DFT results

PBEsol predicts that Fe2MoB4(001) (Immm) (18.7 Å slab) has an electronic DOS in a window of about ±0.2 eV centered on the Fermi energy of 0.508 states/eV per atom, a spin polarization P close to the Fermi level of -53.91 % and a maximum spin magnetic moment on a single atom of 1.527 μ_B. PBEsol predicts that NiCoB (Ima2) has a V/N of 8.4 Å3/atom. PBE gives the (100) surface of TaZrCu (I4mm) (5.8 Å film) (remark: doubtful: it includes the strain energy of another functional's geometry) a γ_surf of 2.20 J/m^2. PBE predicts that NbTaSc2O8(001) (Immm) (3.4 Å slab) has an E_vac − E_VBM of 6.37 eV. PBE gives the neutral point defect Mg_Se in kieserite-type MgH2SeO5 (36-atom supercell) an average outward relaxation of the first-neighbor shell around the defect of 0.278 Å and a maximum host-atom displacement of 0.330 Å. SevenNet-l3i5 (machine-learned potential) predicts that a 2D sheet of MoWTe3S has an E_form of -0.33 eV/atom. r2SCAN predicts that AlIrY (Imma) (remark: doubtful: it includes the strain energy of another functional's geometry) has an E_form of -0.93 eV/atom. PBE predicts that a film with its surfaces parallel to the (010) planes of NiIrSi2 (~12 Å thick, indexed on the ordered crystal's axes) has an electronic DOS in a window of about ±0.2 eV centered on the Fermi energy of 0.352 states/eV per atom.